First-principles data

Formula, System, Method, Remark, Co-N distance to the leaving ligand in the reactant [Å], Total Wiberg-Mayer bond order to the leaving ligand, Relaxed force constant of the bond that breaks [N/m], Bader charge on the leaving ligand in the reactant [e], Electronic dissociation energy to unrelaxed fragments [kJ/mol]
gas-phase reaction CoCl2(NMe3) → CoCl2 + NMe3, -, PBE0-D3(BJ), -, 2.076, 0.29, 115, 0.15, 158
the gas-phase reaction CoCp(CO)(py) → CoCp(CO) + pyridine, py: pyridine, PBE0-D3(BJ), a ground state's spin is unsure, 2.159, 0.23, 59, 0.06, 77